Calculated properties

| Crystal | Symmetry | System | Theory | Remark | Result |
|---|---|---|---|---|---|
| ZnGaAlSe4 | #82 | - | MACE-MPA-0 (machine-learned potential) | - | volume 25.2 Å^3/atom |
| MgMn2SSe2 | #44 | - | DFT (r2SCAN) | not the ground state | bulk modulus 56 GPa |
| InGa6As6Sb | #160 | under 8 GPa pressure | hybrid DFT (HSE06) | - | calculated smallest valence-to-conduction band gap at the same k-point 0.897 eV |
| ordered In0.5Al0.5P | #115 | +3% uniaxial strain parallel to [001] | GFN1-xTB (tight binding) | - | volume 24.0 Å^3/atom |
| La2Mn2O5 | #55 | cell parameters taken from La2Cu2O5 | DFT (r2SCAN) | - | net magnetic moment μ 0.89 μB/atom |
| BePb4SSe4 | #87 | - | DFT (r2SCAN) | - | ρ 7.495 g/cc; mean NN distance 2.640 Å; a-axis lattice constant 9.272 Å; cell length c 6.112 Å; average Be-site bond length (6 nearest neighbors) 2.646 Å |
| Sc2OS2 | #129 | (001) biaxial strain, ε = +2.4% | DFT (r2SCAN) | - | strain perpendicular to the (001) plane -1.452 % |
| InAu2Sb | P4/mmm | -0.5% uniaxial strain along [100] | DFT (r2SCAN) | - | volume 23.0 Å^3/atom |